First-principles data

| Compound | Symmetry | Method | Result |
|---|---|---|---|
| CaPtSiGe2 | I4mm | OFR2 | electronic DOS in a window of about ±0.4 eV centered on the Fermi energy 0.322 states/eV per atom |
| NiCu3Ru2W2 | Fmmm, no. 69 | DFT-r2SCAN | electronic DOS in a window of about ±0.4 eV centered on the Fermi energy 0.697 states/eV per atom; arithmetic mean of the Voigt and Reuss shear moduli 69.15 GPa; VRH-averaged elastic modulus E 190.1 GPa; energy relative to the composition-weighted average of WRuNi2 and WRuCu2 in their P4/mmm forms 8.250 meV/atom; Voigt-Reuss-Hill Poisson ratio ν_VRH 0.374; isotropic aggregate V_P 5.131 km s⁻¹ |